{"compound": "bilayer of HfSSe (Se-Hf-S from the bottom) on GaSe in AbbA AbC stacking", "system": "atomic planes listed from the bottom, A/B/C for anions, layers strained to share one in-plane unit cell", "method": "rev-vdW-DF2", "remark": "not checked against measurements; sensitive to the choice of valence shells", "E − E(AbbA BcA) [meV per unit cell]": 71.96, "interlayer distance between facing atomic planes [Å]": 3.742}